When U3SrBa4O12 (No. 5) is calculated with r2SCAN+U shifted to the HSE06 gap, the refractive index at 589 nm (perpendicular to the bc plane) is 2.01, the refractive index at 589 nm (along c) is 2.09 and the refractive index at 589 nm (along b) is 2.10.